Calculated properties

According to HSE, a (100)-oriented slab of TaSiP (about 8 Å thick (on the ordered crystal's own axes), with Nb for the outermost Ta) has a work function Φ of 4.70 eV.

At the LDA level, monoclinic Pb$_8$Se$_5$S in C2/m shows a calculated E$_g$ of 0.00 eV.

According to HSE, a Li dopant on a Mo site in A15 Mo$_3$Al (1 in 24) has a N(E) within ~0.4 eV of E$_F$ of 0.387 states/eV per atom.

At the HSE level, the (100) facet of tetragonal InGaWO$_6$ in P$\bar{4}$2$_1$m (7.0 Å film) shows a surface energy per unit area of 0.86 J/m^2.

According to GGA-PBEsol, the (010) facet of monoclinic Ca$_3$Sc$_2$HfAs$_6$ in C2/m (11.8 Å film) has a surface energy per unit area of 0.88 J/m^2.

At the HSEsol level, a (11$\bar{2}$0)-oriented slab of ScInS$_2$ (about 7 Å thick (on the ordered crystal's own axes), with Te for the outermost S) shows a calculated direct gap E$_g$,dir of 1.424 eV.

According to OFR2, a Zn dopant on an Al site in tetragonal MgLa$_3$Al$_2$ in P4/mmm (1 in 8) has a N(E) within ~0.4 eV of E$_F$ of 0.782 states/eV per atom.

According to r2SCAN+rVV10, the (110) facet of cubic HfNiGe in F$\bar{4}$3m (8.2 Å film) has a surface energy per unit area of 2.63 J/m^2.